DFT results

Task: estimate the GGA-PBEsol result for Zn3Pt6CoNi2 (C2/m, monoclinic) (fixed Mg3Pt6CoNi2 cell).
Answer: mean distance to the closest neighbouring atom 2.648 Å and average distance from the Zn site to its 12 nearest neighbors 2.704 Å

Task: estimate the HSE06 result for Sc2AlN3 (I4/mmm, tetragonal) (+2% equibiaxial strain in (001), other strain components zero).
Answer: mean distance to the closest neighbouring atom 2.078 Å, shortest Sc–X distance (X in the first shell) 2.101 Å and distance from Sc to its farthest first-shell neighbor 2.337 Å

Q: What does HSE06 give for VMoF6 (R-3, rhombohedral) (ε = +2.25% along [11-20], all other strain components zero)?
A: The mean distance to the closest neighbouring atom is 1.954 Å, the shortest F–X distance (X in the first shell) is 1.936 Å and the distance from F to its farthest first-shell neighbor is 2.052 Å.

Q: What does r²SCAN give for Pd3AgCu2 (P-3m1, trigonal) (+3.6% shear deformation between [11-20] and [0001])?
A: The mean distance to the closest neighbouring atom is 2.605 Å, the shortest Cu–X distance (X in the first shell) is 2.573 Å and the distance from Cu to its farthest first-shell neighbor is 2.754 Å.

Task: estimate the GGA-PBEsol result for CdPbSn2S3Se (Pm) (on the lattice of PbGeSn2S3Se).
Answer: mean distance to the closest neighbouring atom 2.767 Å and average distance from the Cd site to its 3 nearest neighbors 2.686 Å

Q: What does r²SCAN give for Y2Hf2GeSi (P4mm, tetragonal) (fixed Y2Ti2GeSi cell)?
A: The mean distance to the closest neighbouring atom is 2.856 Å and the average distance from the Hf site to its 8 nearest neighbors is 2.845 Å.

Task: estimate the r²SCAN result for Sc2Au4ZnGa (P4/mmm, tetragonal) (fixed Sc2Rh4ZnGa cell).
Answer: mean distance to the closest neighbouring atom 2.674 Å and average distance from the Au site to its 8 nearest neighbors 2.678 Å

Task: estimate the r²SCAN result for TaO2 (P42/mnm) (on the lattice of VO2).
Answer: mean distance to the closest neighbouring atom 1.873 Å and average distance from the Ta site to its 6 nearest neighbors 1.922 Å

Task: estimate the r²SCAN result for Zn2TiO4 (Fd-3m) (on the lattice of Zn2HfO4).
Answer: mean distance to the closest neighbouring atom 1.955 Å and average distance from the Ti site to its 4 nearest neighbors 1.871 Å

Task: estimate the r²SCAN result for In2S3 (C2/m) (+3% biaxial strain in the (001) plane, other dimensions held).
Answer: mean distance to the closest neighbouring atom 2.587 Å, shortest S–X distance (X in the first shell) 2.580 Å and distance from S to its farthest first-shell neighbor 2.895 Å

Q: What does rVV10 give for Ge3SSeTe4 (P3m1, trigonal) (fixed Hf3SSeTe4 cell)?
A: The mean distance to the closest neighbouring atom is 2.824 Å and the d_avg (Ge site to first-shell neighbours) is 2.879 Å.

Q: What does r²SCAN give for SrInS2Cl (C2/m, monoclinic) (fixed SrBiS2Cl cell)?
A: The mean distance to the closest neighbouring atom is 2.678 Å and the average distance from the In site to its 5 nearest neighbors is 2.685 Å.

Q: What does r²SCAN give for Ta2CN (P3m1, trigonal) (-3% equibiaxial strain in (0001), other strain components zero)?
A: The mean distance to the closest neighbouring atom is 2.000 Å, the shortest N–X distance (X in the first shell) is 1.995 Å and the distance from N to its farthest first-shell neighbor is 2.065 Å.

Task: estimate the r²SCAN result for TiGe (Cmcm, orthorhombic) (fixed ZrGe cell).
Answer: mean distance to the closest neighbouring atom 2.737 Å and average distance from the Ti site to its 7 nearest neighbors 2.817 Å

Q: What does r2SCAN+D3(BJ) give for Ti3Se4Te2 (P3m1, trigonal) (fixed Hf3Se4Te2 cell)?
A: The mean distance to the closest neighbouring atom is 2.642 Å and the average distance from the Ti site to its 6 nearest neighbors is 2.672 Å.

Task: estimate the r²SCAN result for CsInBr2 (R-3m, rhombohedral) (+2.25% equibiaxial strain in (0001), other strain components zero).
Answer: mean distance to the closest neighbouring atom 3.485 Å, shortest In–X distance (X in the first shell) 3.426 Å and distance from In to its farthest first-shell neighbor 3.426 Å

Task: estimate the HSE06 result for SnPb2SiO8 (Immm) (on the lattice of SnGe2SiO8).
Answer: mean distance to the closest neighbouring atom 1.795 Å and average distance from the Pb site to its 6 nearest neighbors 2.003 Å

Q: What does r²SCAN give for GeSi3 (Pmma, orthorhombic) (ε = +2% along [100], all other strain components zero)?
A: The mean distance to the closest neighbouring atom is 2.383 Å, the shortest Si–X distance (X in the first shell) is 2.373 Å and the distance from Si to its farthest first-shell neighbor is 2.398 Å.

Task: estimate the r²SCAN result for BeZn3Te4 (P-4m2, tetragonal) (+2.4% equibiaxial strain in (100), other strain components zero).
Answer: mean distance to the closest neighbouring atom 2.619 Å, shortest Te–X distance (X in the first shell) 2.530 Å and distance from Te to its farthest first-shell neighbor 2.688 Å

Q: What does r²SCAN give for LaYV2O8 (I-4, tetragonal) (-3% equibiaxial strain in (100), other strain components zero)?
A: The mean distance to the closest neighbouring atom is 1.819 Å, the shortest O–X distance (X in the first shell) is 1.706 Å and the distance from O to its farthest first-shell neighbor is 1.711 Å.

Task: estimate the r²SCAN result for CuNbO3 (C2/m) (+2.4% biaxial strain in the (001) plane, other dimensions held).
Answer: mean distance to the closest neighbouring atom 1.848 Å, shortest O–X distance (X in the first shell) 1.789 Å and distance from O to its farthest first-shell neighbor 2.104 Å

Task: estimate the r²SCAN result for Hf2ZrS6 (Cm, monoclinic) (ε = +2% along [100], all other strain components zero).
Answer: mean distance to the closest neighbouring atom 2.532 Å, shortest S–X distance (X in the first shell) 2.517 Å and distance from S to its farthest first-shell neighbor 2.668 Å

Task: estimate the GGA-PBEsol result for Ru4PtNi (Cmmm, orthorhombic) (fixed Fe4PtNi cell).
Answer: mean distance to the closest neighbouring atom 2.517 Å and average distance from the Ru site to its 12 nearest neighbors 2.553 Å

Task: estimate the r²SCAN result for ScRhCuAu (Pmmm, orthorhombic) (fixed ScRhPtAu cell).
Answer: mean distance to the closest neighbouring atom 2.803 Å and average distance from the Cu site to its 12 nearest neighbors 2.827 Å